Calculated properties

Task: estimate the r2SCAN result for the (110) surface of cubic YPdAuIn (F-43m, cubic) (thickness t = 4.8 Å).
Answer: mean distance to the nearest neighbour 2.783 Å, distance between the film's outermost nuclei 2.560 Å and shortest distance between two atoms 2.691 Å

Q: What does PBEsol give for a (010)-oriented film of RuPdO4 (film thickness ca. 10 Å, Miller indices {110} in the underlying tetragonal lattice, N substitution at the outermost O positions)?
A: The mean distance to the nearest neighbour is 1.931 Å, the height between the outermost atoms is 8.642 Å and the distance from a replaced site to the nearest atom of the rest of the film is 1.828 Å.